Simulation summary

Ac(NO3)(OH)2 (space group P21); r2SCAN+rVV10; single-layer ionization energy (IE): 8.33 eV; E_vac − E_CBM (monolayer): 4.00 eV; layer thickness d (between outermost atomic centres): 8.99 Å; bulk layer spacing d: 7.62 Å; shortest distance between atoms in adjacent layers: 1.94 Å
Pt2SeS3 (space group C2/m); r2SCAN+rVV10; single-layer ionization energy (IE): 6.38 eV; E_vac − E_CBM (monolayer): 4.56 eV; layer thickness d (between outermost atomic centres): 2.93 Å; lattice strain on going from bulk to free-standing monolayer: -0.2 %; bulk layer spacing d: 5.64 Å; shortest distance between atoms in adjacent layers: 3.56 Å
monoclinic Cd2PbBr6 (space group #12); r2SCAN+rVV10; single-layer ionization energy (IE): 7.16 eV; E_vac − E_CBM (monolayer): 3.44 eV; layer thickness d (between outermost atomic centres): 3.37 Å; bulk layer spacing d: 6.32 Å; shortest distance between atoms in adjacent layers: 3.67 Å
Pd2PtTe6 (space group C2/m); r2SCAN+rVV10; single-layer ionization energy (IE): 4.79 eV; E_vac − E_CBM (monolayer): 4.42 eV; layer thickness d (between outermost atomic centres): 2.82 Å; bulk layer spacing d: 5.87 Å; shortest distance between atoms in adjacent layers: 3.68 Å
triclinic Si2Te2I (space group #2); r2SCAN+rVV10; single-layer ionization energy (IE): 5.08 eV; E_vac − E_CBM (monolayer): 3.43 eV; layer thickness d (between outermost atomic centres): 5.32 Å; bulk layer spacing d: 7.69 Å; shortest distance between atoms in adjacent layers: 3.93 Å
monoclinic ScLiI4 (space group #12); r2SCAN+rVV10; single-layer ionization energy (IE): 6.42 eV; E_vac − E_CBM (monolayer): 4.54 eV; layer thickness d (between outermost atomic centres): 3.42 Å; lattice strain on going from bulk to free-standing monolayer: 0.0 %; bulk layer spacing d: 6.81 Å; shortest distance between atoms in adjacent layers: 4.19 Å
Tl4Nb2O7 (space group P-3m1); r2SCAN+rVV10; single-layer ionization energy (IE): 5.68 eV; E_vac − E_CBM (monolayer): 2.55 eV; layer thickness d (between outermost atomic centres): 8.41 Å; lattice strain on going from bulk to free-standing monolayer: -0.9 %; bulk layer spacing d: 7.88 Å; shortest distance between atoms in adjacent layers: 3.19 Å
monoclinic InBiSeS2 (space group #11); r2SCAN+rVV10; single-layer ionization energy (IE): 5.89 eV; E_vac − E_CBM (monolayer): 4.19 eV; layer thickness d (between outermost atomic centres): 5.90 Å; bulk layer spacing d: 6.36 Å; shortest distance between atoms in adjacent layers: 3.15 Å